Calculated properties

A (110)-oriented surface of cubic IrGe2 (space group Fm-3m, no. 225) (16.7 Å thick) was studied in PBEsol, where its specific surface energy equals 1.2 J m-2.
hexagonal FeNi3 (space group P6_3/mmc, no. 194) was studied in SCAN+rVV10 (remark: doubtful: it includes the strain energy of another functional's geometry), where its enthalpy of formation equals -0.1 eV per atom.
Within PET-OMAD-S (machine-learned potential), Se_{Te} in monoclinic ordered InTe0.25S0.75 (space group Pm, no. 6) (1 of 4 replaced) is found to have an energy of substitution of -0.6 eV.
Within PBEsol, a (110)-oriented surface of orthorhombic Ag2CaTeSe4 (space group Imma, no. 74) (8.5 Å thick) is found to have an electron work function of 4.6 eV.